DFT results

## TlAuS2 in P4bm
HSE results
calculated VBM–CBM gap: 0.84 eV

## Pb5La2S8 in C2/m
HSE06 with spin-orbit coupling results
calculated VBM–CBM gap: 0.74 eV

## CrRu12Ge10As in P3
r2SCANh results
calculated VBM–CBM gap: 0.51 eV

## SrY$_2$Ga$_2$O$_7$ in I4/mmm, no. 139
DD-RSH-CAM with spin-orbit coupling results
calculated VBM–CBM gap: 4.46 eV

## Cu5C3N in P3m1
r2SCAN+rVV10 results
calculated VBM–CBM gap: 0.00 eV

## Na4Ag2MnCl8 in P4/nmm
HSE results
calculated VBM–CBM gap: 3.68 eV

## CuPO$_3$ in I$\bar{4}$, no. 82
HSE results
calculated VBM–CBM gap: 4.39 eV

## ordered In$_{0.25}$Ga$_{0.75}$Te in R3m, no. 160
DD-r2SCANH with spin-orbit coupling results
calculated VBM–CBM gap: 1.06 eV

## Ca3MgTe4 in R-3m
DD-RSH-CAM with spin-orbit coupling results
calculated VBM–CBM gap: 2.44 eV

## K$_2$BaGe$_4$B$_{14}$N$_{14}$ in P3, no. 143
HSE results
calculated VBM–CBM gap: 1.68 eV

## La4GeN2 in Cmcm
r²SCAN results
calculated VBM–CBM gap: 0.00 eV

## MoTeO$_6$ in Pc, no. 7
HSE results
calculated VBM–CBM gap: 3.04 eV

## Na$_5$WSbSe$_8$ in Pnc2, no. 30
HSE results
calculated VBM–CBM gap: 1.85 eV

## ordered Hg$_{0.5}$Cd$_{0.5}$Te$_{0.5}$Se$_{0.5}$ in R3m, no. 160
HSE06+D3 results
calculated VBM–CBM gap: 0.48 eV

## Na$_4$P$_2$Se$_6$ in P$\bar{1}$, no. 2, start: r²SCAN
GW (G0W0@r2SCAN) results
calculated VBM–CBM gap: 3.58 eV

## TlCdB5O10 in P21/c
HSE results
calculated VBM–CBM gap: 2.96 eV

## Na3GaAs2 in Ibam
HSE results
calculated VBM–CBM gap: 1.39 eV

## Zn$_2$SiO$_4$ in I$\bar{4}$2d, no. 122
r2SCAN+rVV10 results
calculated VBM–CBM gap: 3.38 eV
experiment: Zn2SiO4 (willemite, R-3): band gap 5.4 eV

## MgBe$_3$O$_4$ in I$\bar{4}$2m, no. 121
DD-RSH-CAM results
calculated VBM–CBM gap: 9.84 eV

## Nb$_4$P$_2$N$_3$ in P$\bar{3}$m1, no. 164
r²SCAN results
calculated VBM–CBM gap: 0.00 eV

## perovskite DyGaO$_3$
HSE results
remark: 4f levels left out
calculated VBM–CBM gap: 5.80 eV

## PbCdO$_2$ in C2/c, no. 15
G0W0 with spin-orbit coupling results
calculated VBM–CBM gap: 2.61 eV

## SrSO$_4$ in P2$_1$/c, no. 14
HSEsol results
calculated VBM–CBM gap: 8.08 eV

## W$_2$CoSn in P4/nmm, no. 129
r²SCAN results
calculated VBM–CBM gap: 0.00 eV

## Sb$_2$SiO$_5$ in P2$_1$/c, no. 14
HSE results
calculated VBM–CBM gap: 4.20 eV

## triclinic Ac6PdI10 in P-1
r2SCAN+rVV10 results
calculated VBM–CBM gap: 0.15 eV

## ordered Sb$_2$Se$_{2.625}$S$_{0.375}$ in P$\bar{1}$, no. 2
HSE results
calculated VBM–CBM gap: 1.47 eV

## Cr2B9P13 in P3m1
HSE results
calculated VBM–CBM gap: 0.00 eV

## Cs$_5$Cd$_4$As$_2$Te$_2$I$_3$ in Pmmm, no. 47
HSE results
calculated VBM–CBM gap: 1.87 eV

## Bi$_9$AuNb$_4$W$_4$O$_{36}$ in Pm, no. 6
HSE results
calculated VBM–CBM gap: 2.14 eV

## Sr$_3$PbSe$_4$ in I4/mmm, no. 139
r2SCAN+rVV10 results
calculated VBM–CBM gap: 1.93 eV

## monoclinic Ag2HgSnTe3S in Cm
HSE results
calculated VBM–CBM gap: 0.52 eV